Formula, Symmetry, System, Functional, Remark, Result
BI3 adsorbed on Mo(110) precovered with 23.2 B per nm², -, 1.12 nm² cell, optB88-vdW//rev-vdW-DF2, the same calculation in rev-vdW-DF2 missed its lab check on clean surfaces; an adsorbed state may be short-lived, adsorption energy (negative if bound) -1.68 eV
the gas-phase ion-pair formation e⁻ + ZrCl3(Me-amd) → ZrCl2(Me-amd)⁺ + Cl⁻ + e⁻, -, "Me-amd: N,N'-dimethylacetamidinato", r2SCAN-D4//ωB97X-D3(BJ), not checked against measurements, thermochemical threshold energy at 0 K 7.03 eV
monoclinic hafnium oxide, P2₁/c, "O-site vacancy adjacent to Nb incorporated on the Hf sublattice, O site, CN = 4 (Hf), d_avg = 2.20 Å, M = 1 μB (q = 0), 2 μB (q = -1)", r2SCAN + one-dimensional multiphonon theory with HSE06 coupling, "such values missed their lab check badly, and real capture can be far faster", direct multiphonon capture cross-section at 300 K (electron capture at charge 0) 4.5e-16 cm²
Te_Se defect in a free-standing 1T-SnSe₂ monolayer, -, -, r2SCAN+rVV10, such values missed their lab check, transition level above valence band (+2/0) -0.23 eV; transition level below conduction band (+2/0) 1.34 eV; transition level relative to the vacuum level (+2/0) -6.57 eV
hexagonal Co (cobalt), P6₃/mmc, "O atoms randomly occupying interstitial sites, defect-to-lattice-site ratio 6.2:100, initial spin moments aligned parallel", DFT-PBEsol, -, "root-mean-square displacement of the atoms from their lattice sites 0.12 Å; largest principal strain against the perfect crystal at equal volume (in any cell, uncertain by up to 2 points) 0.6 %; mean number of Co neighbors of an interstitial 6"
"monoclinic ZrO₂(-111), hydroxylated (4.5 bridging OH per nm²)", -, "reaction C3H9OSi* + H* → C3H10OSi at a full inhibitor layer of (dimethylamino)trimethylsilane (bound by SiMe3(NMe2) + H* → SiC3H9* + C2H7N; 3.0 per nm²), 1.33 nm² supercell", HSE06-D3(BJ)//r2SCAN+rVV10, r2SCAN+rVV10 missed its lab check on layers' densities and losses, activation barrier 0.59 eV; reaction energy (to the adsorbed products) 0.58 eV; reaction energy (to the separated products) 2.18 eV; desorption energy of the gaseous product 1.61 eV
zincblende gallium phosphide, F-43m, "Sb incorporated on the Ga sublattice, charge state +2, free-carrier scattering neglected, defect concentration 1 × 10²⁰ cm⁻³", r2SCAN + T-matrix and Boltzmann transport, this method missed its lab check on dopants that give free carriers; the defect's scattering is probably a little low, lattice thermal conductivity at 300 K (with only the defect's force-constant change) 82.0 W/(m K)
"1T-HfS₂ monolayer, free-standing, with one top-side S point vacancy and one Au atom", -, "relaxed adsorption geometry, approach from above", r2SCAN+rVV10, the spin state depends on the k-mesh, Hirshfeld moment of Au 0.01 μB; net spin moment 1 μB
amorphous InGaZnO4 of low density (4.75 g/cm³), -, "Zn atom (bonded to 4 O; 3.91 Å from the defect) at an O vacancy (charge 0; the missing O was bonded to 2 In, 1 Ga and 1 Zn; nearest metals Ga at 2.0 Å, Zn at 2.5 Å, In at 2.6 Å, In at 2.9 Å and Zn at 3.3 Å)", HSE06 on r2SCAN geometries, such values missed their lab check; a learned potential made the glass, quadrupole coupling C_Q of ⁶⁷Zn 23.2 MHz
ZB gallium arsenide, -, "N at an interstitial site, BTE-RTA, T = 300 K, q = -1, n_def = 1e20 cm⁻³, carrier-phonon scattering not included", HSE06 (partly with r2SCAN force constants) + T-matrix and Boltzmann transport, "the same calculation in r2SCAN missed its lab check on dopants that give free carriers; the defect's scattering is probably a little low; from a small supercell, whose images affect the defect strongly; rough, as an atom is too loosely held to be harmonic", phonon frequency (below which 50% of the heat is carried) 2.2 THz; phonon mean free path (below which 50% of the heat is carried) 76 nm
rhenium segregated at the Mo(110)∥Si-terminated 3C-SiC(111) coincidence interface, -, "solute coverage 1 atom per 0.84 nm², 6:5 coincidence cell, 19.5° rotation, SiC strained 2.3% and 0.2%", RPBE, "not checked against measurements; an idealized interface, with no sites tried inside the SiC", segregation energy from a substitutional site in bulk Mo (negative if bound) (most stable site) -0.20 eV
H-terminated Si(111) (one H per top Si atom) with 5.2 H per nm² replaced by F, -, "reaction H(surface) + 1/2 F2(g) → F(surface) + 1/2 H2(g), 1.15 nm² surface cell", RPBE//r2SCAN+rVV10, r2SCAN+rVV10 missed its lab check on metals, mean reaction energy (from zero up to this coverage) -3.51 eV
porous organosilicate glass (SiCOH) with two methyl groups to three Si (modelled as Si27C18O45H54), -, "reaction Si-O + HF → Si-F + H-O of one molecule with one Si-O bond, at one 1.62 Å bond picked as typical, with the attacked Si bonded to 3 O and 1 C, and the leaving O to 2 Si at an angle of 139° to the bond", PBE0-D3(BJ) on r2SCAN+rVV10 geometries, the glass is a bond-switching model; the highest of 2 saddles, calculated gap of the cell at Γ (at the transition state) 7.48 eV
gaseous RhCp(NCMe)⁻, -, "doublet, anion of: (acetonitrile)(cyclopentadienyl)rhodium", ωB97X-D3(BJ), -, zero-point energy 3.478 eV
single Cr atom on free-standing ML 1T-TiS₂ with a top-bottom S vacancy pair at the shortest possible separation, -, -, HSE06+rVV10 on r2SCAN+rVV10 geometries, not checked against measurements; the empty opening is metastable; assumes that the spin changes freely; a lower state that displaces an atom of the sheet isn't counted; a site away from the opening is lower, barrier to pass through the sheet from its deepest site 1.57 eV
Ga dangling bond with two As and one O back-bond near the Al₂O₃/cation-terminated In₀.₅Ga₀.₅As(001) interface, -, "0.5 Å into the In0.5Ga0.5As from interface 1, the upper cation-terminated (001) face of In0.5Ga0.5As against Al2O3, total charge -1, reaction: Ga-H + H in a bond of the channel → bare Ga + H2", DFT (r2SCAN), "one path at one site in one model; the bonds that change differ from those named; only H's modes are counted, with one too many at the saddle; not checked against measurements", zero-point correction to the forward barrier (with hydrogen) -0.003 eV; zero-point correction to the forward barrier (with deuterium) -0.002 eV; zero-point correction to the reverse barrier (with hydrogen) 0.016 eV; zero-point correction to the reverse barrier (with deuterium) 0.011 eV; zero-point correction to the reaction energy (with hydrogen) -0.019 eV; zero-point correction to the reaction energy (with deuterium) -0.013 eV
amorphous In-Zn-O with In:Zn = 1:5, -, "Zn atom (bonded to 4 O; 3.45 Å from the defect) at interstitial H (charge +1; as a hydroxyl; nearest metals Zn at 2.5 Å, Zn at 2.5 Å, Zn at 2.5 Å, Zn at 2.6 Å and Zn at 2.7 Å)", DFT (r2SCAN), such values missed their lab check; a learned potential made the glass, quadrupole coupling C_Q of ⁶⁷Zn -24.4 MHz; field-gradient asymmetry η 0.68
the reaction cyclo[CH(SiCl2)CHCHCHCH]* → (Cp)* + SiCl2* on Ru/Si-terminated CsCl-type RuSi(110), -, -, rev-vdW-DF2, -, Si-C distance in the transition state (breaking bond) 2.55 Å; magnitude of the transition state's imaginary frequency (rigid slab) 118 cm-1; net Bader charge on the adsorbate in the transition state -0.50 e; zero-point correction to the forward barrier -0.03 eV
diffusion of the Si self-interstitial along the coincidence interface of tetragonal MoSi2(110) with N-terminated WC-type TaN(0001), -, "4:9 heterointerface supercell, azimuthal angle 0.1°, misfit strain of 2.8% and 2.5% accommodated in TaN", DFT (r2SCAN), this method missed its lab check; an idealized interface, "migration barrier (along [-111]) 1.40 eV; migration barrier (in the plane, perpendicular to [-111]) 1.40 eV; migration barrier in the easiest direction minus the bulk's 0.98 eV; migration barrier in the easiest direction minus the bulk's, plus the segregation energy -5.66 eV"
free-standing (0001) film of 5 cation layers cut from layered hexagonal (P63/mmc) AlN, -, "indices in the a, b, c = 3.3, 3.3, 4.1 Å setting, adsorbate-free", r2SCAN+rVV10, this method missed its lab check, "change from the bulk in the spacing between cation layers 1 and 2 (counted from the surface, mean of both faces) -2.9 %; change from the bulk in the spacing between cation layers 2 and 3 (counted from the surface, mean of both faces) 0.5 %"
gaseous AlMe3(NH3), -, name: amminetrimethylaluminium, ωB97X-D3(BJ), -, zero-point energy 3.950 eV
decomposition of chemisorbed or physisorbed AlFI₃ to surface-bound AlFI₂ and I on Al/Rh-terminated RhAl(110), -, -, RPBE//rev-vdW-DF2, "an adsorbate has partly split; the barrier may be too low, as DFT didn't follow the whole path", activation barrier from the adsorbed reactant 0.14 eV
0.25 ML O(fcc)/Ir(111)-(2×2), -, "surface O atom (bonded to Ir, and to C and Al of the adsorbate; 0.9 Å above the adsorbate-free surface's top heavy atom) beside reacted AlHMe2 (split into CH3Al (on Ir and O), H (on Ir) and CH3 (on O)), adsorbed at an areal density of 0.98/nm²", RPBE ΔSCF on r2SCAN+rVV10 geometries, "its lab check passed, but had no case like this; other products may be lower", "core-level O 1s binding energy (from the Fermi level, calibrated to one measured line) 531.17 eV"
amorphous SiO₂ surface with an OH density of 4.1 nm⁻², -, "reaction O-[C3H9Si]* + InCp → O-In* + [C3H9Si]C5H5 (InCp = (cyclopentadienyl)indium) at a full inhibitor layer of (dimethylamino)trimethylsilane (bound by SiMe3(NMe2) + H* → SiC3H9* + C2H7N; 2.8 per nm²), cell footprint 1.45 nm², gas pressure set to 10 Pa", transition-state theory on ωB97M-V//r2SCAN+rVV10, not checked against measurements; one patch of a glass that a learned potential made; the slab has a lower form; with estimated vibrations, "log10 of the net rate per site in s⁻¹, ignoring competing reactions (150 °C) -23.2; log10 of the net rate per site in s⁻¹, ignoring competing reactions (250 °C) -18.6; log10 of the net rate per site in s⁻¹, ignoring competing reactions (350 °C) -15.4"
"0.781 at.% Sb-substituted Si (Fd-3m, impurity density 3.9×10²⁰ cm⁻³)", -, "neutral dopants arranged periodically, fixed undoped r2SCAN cell, without spin-orbit interaction", HSE06 on r2SCAN geometries, this method missed its lab check, calculated change in the band gap on doping (between the host-like band edges) -0.024 eV
insertion reaction CuI + SiH₂ → Cu(SiH₂I) in the gas phase, -, -, CCSD(T)//ωB97X-D3(BJ), the same calculation in ωB97M-V missed its lab check on transition metals' reaction enthalpies, reaction enthalpy at 298 K -202.7 kJ/mol
Si-terminated tetragonal WSi₂(112) with one W atom 5.1 Å below the surface replaced by Cu, -, -, RPBE on rescaled rev-vdW-DF2 geometries, the same calculation in rev-vdW-DF2 missed its lab check on pure metals, "substitution energy (Cu taken from solid Cu, W returned to solid W) 2.30 eV"
gaseous PHCl, -, name: chlorohydridophosphorus, binary-encounter-Bethe (BEB) theory on Hartree-Fock orbitals with an ωB97M-V threshold, not checked against measurements, total electron-impact ionization cross section at 70 eV 7.11 Å²; total electron-impact ionization cross section at 100 eV 6.69 Å²; total electron-impact ionization cross section at 200 eV 5.03 Å²; total electron-impact ionization cross section at 500 eV 2.82 Å²; total electron-impact ionization cross section at 1000 eV 1.68 Å²
amorphous In-Zn oxide (In:Zn = 1:1), -, "O atom (neighbours In at 2.02 Å (which has 4 O), In at 2.04 Å (5 O), In at 2.27 Å (6 O)), defect-free, quenched sample 2, 1 eV broadening, energy scale calibrated to ZnO's measured peak", r2SCAN with a full core hole, such values missed their lab check; a learned potential made the glass, onset of the O K-edge absorption (where the cross-section reaches 0.25 Mb) 530.83 eV; centroid of the O K-edge absorption (over 528 to 548 eV) 538.22 eV; peak energy of the O K-edge absorption (1st of 4 peaks) 532.4 eV; peak energy of the O K-edge absorption (2nd of 4 peaks) 536.9 eV; peak energy of the O K-edge absorption (3rd of 4 peaks) 539.0 eV; peak energy of the O K-edge absorption (4th of 4 peaks) 546.1 eV
"near-interface O vacancy with both H and F added, for a-Al₂O₃ on a-InGaZn₄O₇", -, "0.2 Å deep in a-Al₂O₃, measured from interface 1", HISS, one site in one model; one charge is only metastable; the same calculation in HSE06 missed its lab check, transition level above valence band of amorphous InGaZn4O7 (+2/+1) 5.43 eV
"Y-substituted polar orthorhombic Hf₀.₅Zr₀.₅O₂ with Y on 6.25% of cation sites, having compensating vacancies on 1.56% and uncompensated vacancies on 3.12% of its O sites", -, "mechanically free, single Hf₁₅Zr₁₅Y₂O₆₁ SQS, monodomain, long axis as 1, polarization as 3, sign of P taken from the fluorite reference", DFT (r2SCAN), not checked against measurements, piezoelectric constant e33 -1.49 C/m²; piezoelectric constant e31 -1.35 C/m²; piezoelectric constant e32 -1.46 C/m²; piezoelectric constant e15 -0.23 C/m²; piezoelectric constant e24 0.61 C/m²
uncovered (0001) face of ruthenium, -, "C atom (bonded to H, 2 C and Ru; one of 3 alike) of intact adsorbed (2,4-dimethylpentadienyl)(ethylcyclopentadienyl)ruthenium, adsorbed at an areal density of 0.99/nm²", r2SCAN on r2SCAN+rVV10 geometries, "partly dissociated, with a bond stretched by over 18%", "Bader charge of C (ground state) -0.07 e; Bader charge of C (with the core hole, counting its charge) -1.20 e; adsorbate's gain of Bader electrons with the core hole (which overstates the charge transfer) 0.87; range of the initial-state C 1s shifts over the like atoms (highest less lowest) 0.11 eV"